Calculated properties

Ga6PAs5 (P-4m2), neutral gallium vacancy (V_Ga) (site 3 of 3), 24-atom cell, chemical potentials of the pure elements by OFR2 -> defect formation enthalpy ΔHf 3.8 eV